Calculated properties

| Crystal | Space group | System | Functional | Remark | Seebeck coefficient at 300 K (doping 1e+18 per cm³) [μV/K] | Seebeck coefficient at 300 K (doping 1e+19 per cm³) [μV/K] | Seebeck coefficient at 300 K (doping 1e+20 per cm³) [μV/K] | Seebeck coefficient at 300 K (doping 1e+21 per cm³) [μV/K] |
|---|---|---|---|---|---|---|---|---|
| BiB3F12 | P63/m, no. 176 | electrons in the conduction band | HSE06 with spin–orbit coupling | The electrons are so heavy that they may hop rather than move in bands, which the calculation assumes | -769 | -570 | -372 | -167 |